Q: What does RPBE ΔSCF on r2SCAN+rVV10 geometries give for a surface Co atom (bonded to 9 Co, and to Cl of the adsorbate; 0.1 Å above the adsorbate-free surface's top heavy atom; one of 10 alike) beside reacted GeCl4 (split into Ge (on Co) and 4 × Cl (on Co)) on clean Co(0001) surface (coverage = 1.19/nm2) (remark: its lab check passed, but had no case like this; other products may be lower; about the mean of a spin-split line)?
A: The Co 2p3/2 binding energy shift relative to the substrate peak is -0.17 eV.

Q: What does r2SCAN give for Bi on the Al site in ordered In0.25Al0.75As (P-43m) (an ordered alloy)?
A: The Bader charge of the Bi atom in charge state +2 is 0.63 e, the Bader charge of the Bi atom in charge state +1 is 0.68 e and the Bader charge of the Bi atom in charge state 0 is 0.73 e.

Task: estimate the r2SCAN+rVV10 result for an N atom (in a molecule with no bond to the surface; bonded to 2 C and W; one of 2 alike) of intact adsorbed W(NtBu)2(NMe2)2 on β-Si$_{3}$N$_{4}$ (0001) with surface densities of 6.0 nm⁻² for NH$_{2}$ and 6.0 nm⁻² for NH (coverage = 0.67/nm2).
Answer: d(N–C) 1.45 Å, d(N–W) 1.96 Å and height h above the top non-H atom of the adsorbate-free slab 3.1 Å

Task: estimate the r2SCAN result for an O atom (bonded to 2 Ga and 1 Zn; 2.87 Å from the defect) at an O vacancy (charge +2; the missing O was bonded to 1 Ga and 2 Zn; nearest metals Zn at 2.2 Å, Zn at 2.3 Å, Ga at 2.7 Å, Ga at 3.1 Å and Zn at 3.3 Å) in amorphous oxide of Ga and Zn in the atomic ratio 1:5 (remark: not checked against measurements; a learned potential made the glass; includes a lasting rearrangement of the glass; without the cell's charged background, about 0.2 eV higher per unit of positive charge; with the core hole its sign may differ).
Answer: initial-state O 1s binding energy relative to the average for oxygen in the defect-free film 0.07 eV and initial-state O 1s core-level binding energy shift relative to the same atom in the defect-free structure -0.15 eV

Task: estimate the HSE06 on r2SCAN geometries result for an O atom (bonded to 2 In and 2 Ga; 3.84 Å from the defect) at an O vacancy with one H 3.4 Å away (charge +1; as H on metal; the missing O was bonded to 1 In and 3 Ga; the metals nearest to the vacant site are Ga at 1.8 Å, Ga at 2.0 Å, Ga at 2.2 Å, In at 2.7 Å and Ga at 3.3 Å) in amorphous oxide of In and Ga in the atomic ratio 1:2 (remark: such values missed their lab check; a learned potential made the glass).
Answer: C_Q (e²qQ/h) of ¹⁷O -1.60 MHz

Q: What does HSE06 give for S on Si's site next to Zn on Si's site in diamond cubic Si (Fd-3m) (charge +1, spin 1/2, about Cs symmetry, nucleus: Si with 4 Si at 2.36 to 2.37 Å, 3.83 Å from the atom with the most spin, mean of 2 alike) (remark: probably depends on the cell's size)?
A: The Voronoi spin population of the atom is 0.030 electrons, the s-orbital spin population in the atom's PAW sphere is 0.001 electrons, the PAW-sphere p spin population of the atom is 0.013 electrons and the d contribution to the site's PAW-sphere spin magnetisation is 0.001 electrons.

Task: estimate the transition-state theory on r2SCAN+rVV10 with PBEsol's prefactor result for a single In adatom at a densely packed step edge of Rh(100) (remark: this method missed its lab check on barriers; the program warned about an electronic state; the slab's magnetism may be an artefact).
Answer: rate constant k(25 °C) per path for hops along the step's lower edge 310000 s⁻¹, rate constant k(100 °C) per path for hops along the step's lower edge 7.7e+06 s⁻¹, rate constant k(250 °C) per path for hops along the step's lower edge 3e+08 s⁻¹ and rate constant k(400 °C) per path for hops along the step's lower edge 2.2e+09 s⁻¹

Task: estimate the optB88-vdW on rev-vdW-DF2 geometries result for an ordered monolayer of the thiol C12H26S (R-SH → RS* + ½ H2, R = dodecyl) on bare Nb(110) surface (coverage 5.21 molecules nm⁻², 2 per surface cell) (remark: not checked against measurements).
Answer: reaction energy per molecule relative to the uncoated surface and gas-phase molecules (negative = favorable) -3.84 eV

Q: What does r2SCAN give for a defect pair of oxygen on the phosphorus site and oxygen on the phosphorus site ($\mathrm{O_{P}}$–$\mathrm{O_{P}}$) in zincblende InP (#216) (charge 0, C2v symmetry, local vibrational mode: the 3rd highest of 5, shared by the defect's O and O) (remark: less sure, as it changed much with one k-point)?
A: The harmonic wavenumber shift Δν̃ of the doubly ¹⁸O-labeled defect relative to the ¹⁶O/¹⁶O defect is -16.8 1/cm.

Q: What does HSE06 give for a defect pair of nitrogen on the oxygen site and nitrogen on the oxygen site ($\mathrm{N_{O}}$–$\mathrm{N_{O}}$) in monoclinic HfO$_{2}$ (#14) (at O sites with 4 Hf neighbors (average 2.20 Å) and 4 Hf neighbors (average 2.20 Å), spin moment 1 μB in the -1 charge state and 0 μB in the -2 charge state, with the -2 charge state in a metastable structure) (remark: one charge is never the lowest (negative U); the pair isn't bound at some charges)?
A: The mass-weighted structural difference ΔQ = (Σ m$_{i}$ ΔR_i²)^½ between charge states -1 and -2 is 2.86 amu^½ Å and the maximum displacement of any atom between the q = -1 and q = -2 geometries is 0.11 Å.

Task: estimate the r2SCAN result for an O atom (bonded to 3 In and 2 Zn; 3.69 Å from the defect) at interstitial H (charge -1; as a hydroxyl; nearest metals Ga at 2.3 Å, Zn at 2.6 Å, In at 2.7 Å, Ga at 2.7 Å and Ga at 3.0 Å) in amorphous mixed oxide of indium, gallium and zinc in the atomic proportions 3:2:1 (remark: not checked against measurements; a learned potential made the glass; it may ionize in a larger cell; metals trap two of the electrons, and in HSE06 such forms are almost never as stable as charge +1; without the cell's charged background, about 0.2 eV higher per unit of positive charge; with the core hole its sign may differ).
Answer: initial-state O 1s binding energy relative to the average for oxygen in the defect-free film -0.14 eV and initial-state O 1s core-level binding energy shift relative to the same atom in the defect-free structure -0.04 eV

Q: What does r2SCAN molecular dynamics give for the recoil ejection of Mo from the surface of F-modified Mo(110) (1.2 F nm⁻² added to the bare surface) (0 K, 0.84 nm² cell, one trajectory: Mo kicked outward along the normal with 8.21 eV, 10 Mo-Mo and 1 Mo-F bonds to the surface, 1.48 Å below the topmost atom)?
A: The upward displacement of the Mo atom at 14.31 fs is 0.57 Å, the upward displacement of the Mo atom at 26.78 fs is 1.01 Å, the upward displacement of the Mo atom at 43.57 fs is 1.54 Å, the upward displacement of the Mo atom at 62.48 fs is 2.07 Å, the upward displacement of the Mo atom at 82.1 fs is 2.54 Å and the upward displacement of the Mo atom at 108.25 fs is 3.05 Å.

Q: What does LC-ωPBE-D3(BJ)/SMD//B3LYP-D4 give for the aqueous-phase hydrolysis of the Al-N linkage by water in the Al(NH$_{2}$)$_{2}$(NH$_{3}$)-NHAl(NH$_{2}$)$_{2}$(NH$_{3}$) cluster representing AlN (neat H₂O, hydrolytic route, 3 added explicit H₂O) (remark: this method missed its lab check; the change with temperature is unreliable; the metal has fewer neighbors than in many solids, so may react far more easily than its film; the metal may hold too few waters; ωB97M-V's barriers on metals are below measured ones; forms with a further bridge, which can be much lower, were left out)?
A: The per-bond log10 TST rate (rate in s⁻¹) in water alone at T = 80 °C is 7.6 and the per-bond log10 TST rate (rate in s⁻¹) in water alone at T = 160 °C is 8.7.

Task: estimate the TASK on r2SCAN geometries result for heavily carbon-doped GaAlAs$_{2}$ (P-4m2) with 12.5% gallium-site substitution (1.4×10²¹ cm⁻³) (ordered alloy, periodically repeated neutral dopants, lattice constants fixed at the undoped r2SCAN values, no SOC) (remark: not checked against measurements; its carriers are neither clearly free nor bound).
Answer: valence-band shift ΔE$_{v}$ relative to the undoped crystal, aligned at the host cores 0.000 eV, spectral weight retained by the valence band edge 94 %, C contribution to the valence band maximum 1.0 % and VBM exchange splitting ΔE$_{ex}$ (minority − majority) 0.026 eV

Q: What does ωB97M-V//r2SCAN+rVV10 give for the reaction Ga(CH3)2* → GaCH3* + CH3* (decomposition of an adsorbed fragment; the group's CH3 moves to a surface Al atom that is three or more bonds from its site, and its Ga atom bonds to a surface N atom that is two bonds from its site) at two bonded surface atoms (Al-H and N-Ga(CH3)2) on otherwise clean AlN(10-10) (1.23 nm² cell) (remark: r2SCAN+rVV10 missed its lab check on barriers)?
A: The barrier height is 0.26 eV and the reverse activation energy is 0.27 eV.

Q: What does r2SCAN give for an O atom (bonded to 3 Ga; 2.67 Å from the defect) at an O vacancy holding one H (charge -1; as H on metal; the missing O was bonded to 3 Ga; nearest metals Ga at 1.5 Å, Ga at 1.5 Å, Ga at 1.8 Å, Ga at 3.3 Å and Ga at 3.5 Å) in amorphous oxide of Ga and Zn in the atomic ratio 5:1 (remark: such values missed their lab check; a learned potential made the glass; metals trap two of the electrons)?
A: The C_Q (e²qQ/h) of ¹⁷O is 6.43 MHz and the asymmetry η$_{Q}$ of the quadrupole coupling tensor is 0.49.